Calculations on Rh4Zr3Te4 (No. 215) with r2SCAN+rVV10 yield a density ρ of 8.07 g/cc, an E_compound − E_competing phases of -64 meV/atom and a crystal binding energy relative to isolated atoms of 5.60 eV atom⁻¹.
Calculations on NbOsSb (Pnma) with r²SCAN yield a density ρ of 12.37 g/cc, an E_compound − E_competing phases of 461 meV/atom, a crystal binding energy relative to isolated atoms of 5.63 eV atom⁻¹ and a density of states at the Fermi level of 0.39 per eV per atom.
Calculations on Hf3WMo(PO4)6 (No. 146) with r2SCAN+U yield a density ρ of 4.73 g/cc and an E_compound − E_competing phases of 34 meV/atom.
With r²SCAN, we obtain for ThIr2As (No. 63) a density ρ of 14.88 g/cc, an E_compound − E_competing phases of 57 meV/atom, a crystal binding energy relative to isolated atoms of 6.63 eV atom⁻¹ and a density of states at the Fermi level of 0.60 per eV per atom.
With r²SCAN, we obtain for NdCo2Al (No. 51) a density ρ of 6.68 g/cc and a density of states at the Fermi level of 0.614 per eV per atom.
With r²SCAN, we obtain for Al34(NH)4(NH2)N31 (No. 8) a density ρ of 3.13 g/cc, an E_compound − E_competing phases of 25 meV/atom and a crystal binding energy relative to isolated atoms of 5.53 eV atom⁻¹.
Calculations on GaAlSe3 (No. 36) with r2SCAN+rVV10 yield a density ρ of 4.84 g/cc, an E_compound − E_competing phases of 16 meV/atom and a crystal binding energy relative to isolated atoms of 3.80 eV atom⁻¹.
With r²SCAN, we obtain for ZrWTeO8 (No. 5) a density ρ of 6.08 g/cc, an E_compound − E_competing phases of 39 meV/atom and a crystal binding energy relative to isolated atoms of 5.70 eV atom⁻¹.
Experiment gives Ag4HgGe2S7 (Cc) a density of 5.321 g/cm³ (monoclinic, X-ray density). With r2SCAN+rVV10, we obtain for Ag4HgGe2S7 (No. 9) a density ρ of 5.36 g/cc, an E_compound − E_competing phases of 4 meV/atom and a crystal binding energy relative to isolated atoms of 3.36 eV atom⁻¹.
When Sb2Te3 (R-3m) is measured, the density is 6.29 g/cm³ (solid at its melting point). Calculations on rhombohedral antimony tritelluride with r2SCAN+D4 yield a density ρ of 6.28 g/cc and an E_compound − E_competing phases of -36 meV/atom.
Calculations on CeTiO4 (No. 88) with r2SCAN+U yield a density ρ of 5.67 g/cc and an E_compound − E_competing phases of 53 meV/atom.
With r²SCAN, we obtain for K2La(NO3)5·2H2O (No. 43) a density ρ of 2.52 g/cc, an E_compound − E_competing phases of 0 meV/atom and a crystal binding energy relative to isolated atoms of 4.08 eV atom⁻¹.
In experiments on CoF2 (P42/mnm), the density is 4.46 g/cm³ (298 K). Calculations on CoF2 (P42/mnm) with r2SCAN+U yield a density ρ of 4.59 g/cc and an E_compound − E_competing phases of -343 meV/atom.
With r²SCAN, we obtain for Ag23RhSnSb7O32 (C2) a density ρ of 7.66 g/cc, an E_compound − E_competing phases of 43 meV/atom, a crystal binding energy relative to isolated atoms of 3.64 eV atom⁻¹ and a density of states at the Fermi level of 0.04 per eV per atom.
With r²SCAN, we obtain for LiLa12Sn2VO24 (No. 146) a density ρ of 5.72 g/cc and a crystal binding energy relative to isolated atoms of 6.43 eV atom⁻¹.
Calculations on ZrRhSi (No. 62) with r²SCAN yield a density ρ of 7.69 g/cc, an E_compound − E_competing phases of -81 meV/atom, a crystal binding energy relative to isolated atoms of 6.41 eV atom⁻¹ and a density of states at the Fermi level of 0.61 per eV per atom.
Calculations on GaThO (Cmcm) with PBEsol yield a density ρ of 9.46 g/cc, an E_compound − E_competing phases of 163 meV/atom and a density of states at the Fermi level of 0.53 per eV per atom.
Calculations on LaTa8C8 (Cmmm) with r²SCAN yield a density ρ of 11.70 g/cc, an E_compound − E_competing phases of 141 meV/atom, a crystal binding energy relative to isolated atoms of 8.08 eV atom⁻¹ and a density of states at the Fermi level of 0.44 per eV per atom.
Calculations on Zn15PbGe8Si8As32 (No. 81) (ISPIN = 1) with r2SCANh yield a density ρ of 5.11 g/cc.
Calculations on Mg2RhP (No. 194) with r²SCAN yield a density ρ of 4.66 g/cc, an E_compound − E_competing phases of 151 meV/atom, a crystal binding energy relative to isolated atoms of 3.64 eV atom⁻¹ and a density of states at the Fermi level of 0.36 per eV per atom.
With r²SCAN, we obtain for LiCaMgSiN3 (No. 12) a density ρ of 2.91 g/cc, an E_compound − E_competing phases of 3 meV/atom and a crystal binding energy relative to isolated atoms of 4.69 eV atom⁻¹.
Calculations on Rb2Cu3O4 (C2/m) with r2SCAN+U+rVV10 yield a density ρ of 4.69 g/cc and an E_compound − E_competing phases of 38 meV/atom.
Calculations on ErPd3Si2 (Imma) with r²SCAN yield a density ρ of 9.19 g/cc, an E_compound − E_competing phases of 100 meV/atom and a density of states at the Fermi level of 0.46 per eV per atom.
With r2SCAN+rVV10, we obtain for CaMgBiI (No. 164) a density ρ of 4.87 g/cc, an E_compound − E_competing phases of 13 meV/atom and a crystal binding energy relative to isolated atoms of 3.12 eV atom⁻¹.